Crystal & Space group & Case & Functional & Remark & Result \\
\hline
CaGeO$_3$ (perovskite) & - & space group Pnma, zero stress, pseudocubic axes with a ≤ b ≤ c & LDA & this method missed its lab check & lattice constant a 3.687 Å; lattice constant b 3.696 Å; lattice constant c 3.696 Å; volume per formula unit 50.36 Å³ \\
dissociation of TiFCl$_3$ into TiFCl$_2$ and Cl in the gas phase & - & - & ωB97M-V//ωB97X-D3(BJ) & not checked against measurements & bond dissociation energy at 0 K 3.67 eV \\
a-InGaZnO$_4$ (cooling rate 3 K/ps) & - & O atom (bonded to 1 Ga and 2 Zn; 1.74 Å from the defect) at interstitial H (charge +1; as a hydroxyl; nearest metals In at 2.5 Å, In at 2.7 Å, In at 2.7 Å, Zn at 2.7 Å and Ga at 2.7 Å) & r²SCAN & not checked against measurements; a learned potential made the glass; without the cell's charged background, about 0.2 eV higher per unit of positive charge; with the core hole its sign may differ & initial-state O 1s binding-energy shift (relative to its element's mean in the defect-free film) 0.53 eV; initial-state O 1s binding-energy shift (relative to the same atom without the defect) 0.45 eV \\
a single Ru adatom on Ta(110) with Si in a quarter of its top layer & - & - & transition-state theory on PBEsol with r²SCAN+rVV10's prefactor & not checked against measurements; the added element's arrangement is assumed & rate per path of hopping in the easiest direction (25 °C) 7.2e-14 s⁻¹; rate per path of hopping in the easiest direction (100 °C) 1.1e-08 s⁻¹; rate per path of hopping in the easiest direction (250 °C) 0.0086 s⁻¹; rate per path of hopping in the easiest direction (400 °C) 16 s⁻¹ \\
aqueous conversion of [Mn(H2O)6]²⁺ (octahedral, sextet) to [Mn(H2O)7]²⁺ (capped trigonal prismatic, sextet) & - & water gained or lost referenced to the liquid & LC-ωPBE-D3(BJ)/SMD//B3LYP-D4 with no outer waters & not checked against measurements & standard Gibbs energy change at 25 °C 22.6 kJ/mol \\
amorphous SiO$_2$ surface with an OH density of 4.1 nm⁻² & - & reaction O-H* + HfCp2Cl2 → O-Hf(C5H5)Cl2* + CpH (HfCp2Cl2 = dichlorobis(cyclopentadienyl)hafnium) at a full inhibitor layer of acetic acid (bound by AcOH + OH* → C2H3O2* + H2O; 3.4 per nm²), cell footprint 1.45 nm² & optB88-vdW//r²SCAN+rVV10 & not checked against measurements; a spectator ligand has slipped on or left its metal; one patch of a glass that a learned potential made; the slab has a lower form & transition-state energy (relative to the separated reactants) 2.26 eV; activation barrier (from the adsorbed state) 3.42 eV; shift of the transition-state energy by the inhibitor (inhibited less uninhibited surface, each at its best site) 2.34 eV; reaction energy (from the separated reactants to the adsorbed products) 0.93 eV \\
4H-CSi & P6$_3$mc, No. 186 & vacancy–H complex (V$_{\mathrm{C}}$–H$_{\mathrm{i}}$), minimum-energy configuration at every charge state & r²SCAN & not checked against measurements & lowest principal value of the elastic dipole (positive if it expands the crystal) (charge 0) -11.7 eV; middle principal value of the elastic dipole (positive if it expands the crystal) (charge 0) 7.7 eV; highest principal value of the elastic dipole (positive if it expands the crystal) (charge 0) 10.7 eV \\
Y-Ta co-doped m-Hf$_{0.5}$Zr$_{0.5}$O$_2$ (P21/c), 6.25 cat% Y and 6.25 cat% Ta & - & in-plane cell vectors of the polar phase's (001) plane scaled by 0% biaxial strain, own orientation of lowest energy, one special quasi-random Hf$_{14}$Zr$_{14}$Y$_2$Ta$_2$O$_{64}$ cell & LDA & not checked against measurements & mean static permittivity (at fixed strain) 18.8; static permittivity normal to the film (at fixed strain, with its long axis along the film's normal and its twofold axis in the film's plane) 15.5; mean optical permittivity 5.18; lowest principal static permittivity (at fixed strain) 15.3; middle principal static permittivity (at fixed strain) 20.0; highest principal static permittivity (at fixed strain) 21.2 \\
θ-Al$_2$O$_3$ & C2/m, No. 12 & vacancy–vacancy complex (V$_{\mathrm{Al}}$–V$_{\mathrm{O}}$), minimum-energy configuration at every charge state & DD-r²SCAN & the supercell may bias an open shell's anisotropy; not checked against measurements & slope of the formation energy with tensile biaxial strain in the (001) plane (charge 0) 166 meV/%; slope of the formation energy with tensile strain under uniaxial stress along [100] (charge 0) 41 meV/% \\
amorphous In-Ga-O with In:Ga = 3:1 & - & metal atom (of those within 4 Å) whose 1s level changes most at an O vacancy (charge +2) & HSE06 ΔSCF on r²SCAN geometries & not checked against measurements; a learned potential made the glass; some sites include a lasting rearrangement of the glass & scatter (1σ) of the core-level Ga 2p binding-energy shift (over 4 sites where that is Ga) 0.49 eV; scatter (1σ) of the core-level In 3d binding-energy shift (over 12 sites where that is In) 0.27 eV \\
substitutional nitrogen impurity (N_O) in an amorphous oxide of In and Zn in the atomic ratio 1:2 & - & charge -1, as a nitride ion, with N bonded to Zn at 1.90 Å, Zn at 2.00 Å, Zn at 2.00 Å, Zn at 2.03 Å, Zn at 2.05 Å & r²SCAN & a learned potential made the glass & highest harmonic wavenumber of the defect's atoms, with the host held 624 cm-1; Bader charge of that N -1.53 e \\
polar orthorhombic (Pca21) Hf$_{0.5}$Zr$_{0.5}$O$_2$ with Gd on 12.5% of the cation sites and Nb on 12.5% of the cation sites & - & 0 GPa, Hf$_{12}$Zr$_{12}$Gd$_4$Nb$_4$O$_{64}$ quasirandom supercell, single configuration & HSE06 on r²SCAN+rVV10 geometries & not checked against measurements; 4f levels left out & calculated band gap (counting any defect levels) 4.55 eV \\
gaseous GeH(NH2) & - & name: amidohydridogermanium & ωB97M-V//ωB97X-D3(BJ) & - & Ge 4p share of the extra electron's orbital in the relaxed anion 88 %; N 2p share of the extra electron's orbital in the relaxed anion 8 %; root-mean-square radius of the extra electron's orbital in the relaxed anion 2.2 Å \\
F incorporated at one Si lattice site in the uppermost plane of the Si-terminated (111) facet of C54 TiSi$_2$ & - & lattice parameters a < b < c, F moves off the lattice site on relaxation & rev-vdW-DF2 & the clean surface is partly reconstructed & height of F above the clean surface's top atoms 0.65 Å; displacement of F from the lattice site 1.73 Å; distance from F to the nearest Si 1.79 Å; distance from F to the nearest Ti 2.16 Å; Bader charge of F -0.85 e; largest displacement of a host atom 0.27 Å \\
Ir(001)/P4mm-PbTiO$_3$(001)/Ir(001) junction in short circuit & - & 17 cation planes thick, ending in PbO, fcc Ir strained to fit the film, abrupt single-domain model & r²SCAN+rVV10 & not checked against measurements & out-of-plane zero-field polarization of the structure in the film's middle 95.3 μC/cm²; electric displacement field in the film's middle 95.7 μC/cm²; out-of-plane strain in the film's middle (relative to the bulk at the same in-plane lattice) 0.5 %; mean out-of-plane polar cation-anion offset in the bulk 0.41 Å \\
CH2C(CH2)O adsorbed on Ru(10-15) & - & - & r²SCAN+rVV10//rev-vdW-DF2 & the same calculation in rev-vdW-DF2 missed its lab check & formation energy (against CH4(g), H2O(g) and H2(g)) 1.72 eV \\
In$_2$O$_3$ (cubic, Ia-3) with a substitutional W content of 9.5×10²⁰/cm³ (3.12% of In lattice sites) & - & periodic array of neutral dopants, site beside 6 O, at the undoped r2SCAN lattice, site symmetry 2 & r²SCAN & the same calculation in HSE06 missed its lab check; another form is close in energy, and other methods may prefer it & change from spin-orbit coupling in the optical effective mass (undoped host with as many electrons in rigid bands) 0.0 % \\
Si-substituted Pca2₁ ZrO$_2$, 6.25% of cation sites & - & (111) film, -1% biaxial strain, one Zr$_{30}$Si$_2$O$_{64}$ SQS & LDA & not checked against measurements & lattice constant a 5.228 Å; lattice constant b 4.968 Å; lattice constant c 4.984 Å \\
(111) face of TiN with a full O adlayer, one-third H-capped, occupying the positions of the missing next N layer & - & C atom (in C4HF5, which has no bond to the surface; bonded to 2 F and C; one of 2 alike) of reacted hexafluorobutadiene (split into C4HF5 (with H from the slab, with no bond to the surface) and HF (with H from the slab, with no bond to the surface)), coverage = 1.08/nm2 & r²SCAN on r²SCAN+rVV10 geometries & an idealized termination; other products may be lower & Bader charge of C (ground state) 1.01 e; range of the initial-state C 1s shifts over the like atoms (highest less lowest) 0.18 eV \\
decomposition of adsorbed Al(CH$_3$CH(CH$_2$)CH$_3$)F to surface-bound Al(CH$_3$CH(CH$_2$)CH$_3$) and an adsorbed fluorine atom on the Al/Co-terminated (110) surface of CoAl & - & - & harmonic transition-state theory on rev-vdW-DF2 & this method missed its lab check on barriers & log10 of the forward rate constant in s⁻¹ (200 °C) 6.3; log10 of the forward rate constant in s⁻¹ (300 °C) 7.4; log10 of the forward rate constant in s⁻¹ (400 °C) 8.2; log10 of the backward rate constant in s⁻¹ (300 °C, per site at unit coverages) 12.1 \\
HNMe2 adsorbed on β-Si3N4(0001) with 6.0 F and 6.0 NH per nm² & - & coverage 0.67 per nm², intact & r²SCAN+rVV10 & - & net Bader charge on the adsorbate 0.06 e; vacuum level shift on adsorption -0.34 eV \\
(22$\bar{4}$3)[1$\bar{1}$00] symmetric tilt GB in hcp Ti & - & - & r²SCAN + Landauer transport & this method missed its lab check; its magnetic state is unsure & specific resistance 3.27 fΩ m²; mean electron reflection probability 66.8 %; Landauer conductance per area 0.2044 ×10¹⁵ S/m² \\
wurtzite GaN & P63mc & vacancy of Ga next to a vacancy of N, charge 0, atom: Ga with 4 N at 1.86 to 2.00 Å, 3.1 Å from the defect & PBEsol ΔSCF on r²SCAN geometries & such values missed their lab check, which had only other elements & core-level Ga 2p binding-energy shift (relative to the perfect crystal) -0.61 eV \\
hydrogen-passivated Si(100)-2×1 surface with a single H on every dimer atom & - & Cl atom (in ClMoO2; bonded to Mo) of the adsorbed product of the step Si-H* + MoO2Cl2 → Si-MoO2Cl* + HCl, coverage = 0.85/nm2 & HSE06 ΔSCF on r²SCAN+rVV10 geometries & its lab check passed, but had no case like this; the product may have lower forms; less sure, as electrons probably drifted into a level that the hole pulls down & core-level Cl 2p3/2 binding energy (from the vacuum level of the adsorbate-free surface, calibrated to one measured line) 204.07 eV \\